Calculated properties

Hf₃Ta₅ (P4/mmm, tetragonal) was studied in PBEsol, where its calculated band gap equals 0.00 eV. Within mBJ, ZnCd₂SSe₂ (Cmc2₁, orthorhombic) (-1.2% axial strain in the [100] direction) is found to have a hole conductivity effective mass (directional harmonic mean) of 0.516 m_0. AlYIn (P6̄2m, hexagonal) was studied in mBEEF, where its density of states within about 0.2 eV of the Fermi energy equals 0.580 states/eV per atom. B20 CoSi (+2% axial strain in the [111] direction) was studied in GFN1-xTB (tight binding), where its strain energy per atom equals 2.450 meV atom⁻¹ and its uniaxial stress (+ tensile, − compressive) equals 3.328 GPa.